Simulation summary

Within DFT (PBEsol), Li8SO3 [Pm-3m] is found to have a formation energy of -1.65 eV/atom.
Within SevenNet-0 (machine-learned potential), neutral Se on the S site (Se$_{\mathrm{S}}$) (site 1 of 3) in Hf4 S3 Se3 Te2 [P1] (24-atom supercell, referenced to the pure elements) (remark: doubtful: it includes the strain energy of another functional's geometry) is found to have a formation energy of 0.28 eV.
Within DFT (r2SCAN), a neutral Pt-on-Pd antisite in ScPt5Pd2 [I4/mmm] (32-atom cell) is found to have a density of states within about 0.4 eV of the Fermi level of 0.858 states/eV per atom.
Within DFT (r2SCAN), an Ag-on-Ca substitution (Ag$_{\mathrm{Ca}}$) in Ca2 O4 Sn1 [Pbam] (sublattice concentration 1/8) is found to have a net spin moment of the cell of 1 μB and a largest spin moment on one atom of 0.428 μB.